## Pt₃Au₂ (P-3m1), (11-20) in-plane biaxial strain of +3%, no out-of-plane cell relaxation
PET-OMAD-S (machine-learned potential) results
E(ε) − E(0): 39.45 meV/atom
average in-plane stress (tensile positive): 12.23 GPa

## Au₂Cu₃AgIn₂ (C222)
HSE results
remark: doubtful
electronic DOS in a window of about ±0.2 eV centered on the Fermi energy: 0.267 states/eV per atom

## Mg6ZrO8 (Fm-3m)
PET-OMAD-S+D3(BJ) (machine-learned potential) results
remark: without LO-TO splitting
highest optical phonon frequency at Γ: 665 cm-1

## CuBSSe (Cc)
PBEsol+U results
remark: without LO-TO splitting
highest optical phonon frequency at Γ: 651 cm-1

## Sn₆S₃SeTe₂ (C2/m)
GGA-PBEsol results
average of the 6 shortest interatomic distances from the Sn site: 2.981 Å

## La2OS2 (Ibam)
TM results
ΔE_f: -2.80 eV per atom

## MnFe2Ru (I4/mmm)
RPA@r2SCAN results
remark: doubtful: it includes the strain energy of another functional's geometry
ΔE_f: 0.17 eV per atom

## KAlSbH (R3m)
vdW-DF3-opt1 results
V/N: 25.2 Å³ per atom

## defect chalcopyrite magnesium gallium selenide
r²SCAN results
CBM effective mass: 0.21 m0

## As4SeS3Cl4 (Cm)
r2SCAN+D3(BJ) results
remark: doubtful: the cell and its end members may not have kept one structure
E_mix (ref. AsSCl and AsSeCl, both P21/m): -10.60 meV/atom

## Y₃ScPt₄ (P4/mmm)
r²SCAN results
remark: doubtful
electronic DOS in a window of about ±0.2 eV centered on the Fermi energy: 0.462 states/eV per atom

## InGa₃Al₃P₇ (R3m)
r²SCAN results
CBM effective mass: 0.38 m0

## Hg₇Se₂Te₅ (R3m)
PET-MAD-S 1.6 (machine-learned potential) results
incompressibility: 40 GPa

## ScBiV₂O₈ (I-4m2)
GGA-PBEsol results
ΔE_f: -2.48 eV per atom

## CdZn₃Te₄ (P-4m2), (001) in-plane biaxial strain of +1.6%, no out-of-plane cell relaxation
CAM-B3LYP results
calculated minimum vertical band gap: 4.200 eV

## AlZr₂Sn (I4/mmm)
r²SCAN results
in-plane ρ_0 × λ (⊥ c): 10.59 10⁻¹⁶ Ω m²
out-of-plane (c-axis) ρλ product: 14.60 10⁻¹⁶ Ω m²

## Pb₂Ge₂SeSTe₂ (Pm)
BLYP results
remark: doubtful: the cells may differ in a second way, such as a distortion that only some of them made, so their differences needn't come from the stated change
V/N: 35.3 Å³ per atom

## Rb₂OsO₂F₄ (C2/m)
r²SCAN results
ΔE_f: -2.25 eV per atom

## EuAg₂GaGe (I4mm)
LDA results
electronic DOS in a window of about ±0.2 eV centered on the Fermi energy: 1.179 states/eV per atom
spin polarisation in the vicinity of the Fermi level: 64.88 %
maximum atom-resolved spin moment: 6.634 μ_B

## NbPt₂ (I4/mmm)
RPA@r2SCAN results
ΔE_f: -0.73 eV per atom

## Ga₃Al₂As₃P₂ (Cm), [001], [010] shear strain component = +2.25%
GGA-PBEsol results
remark: without LO-TO splitting
highest optical phonon frequency at Γ: 426 cm-1

## AlBNP (P3m1), -2% [1-100] uniaxial strain
r²SCAN results
average lateral strain: 0.329 %

## BiAs3S6 (P21/m)
rVV10 results
CBM effective mass: 0.26 m0

## ZrTiTe4 (P2/m), at 1.5 GPa
r2SCAN+D3(BJ) results
lowest zone-center optical phonon frequency (negative if imaginary): 80.44 cm-1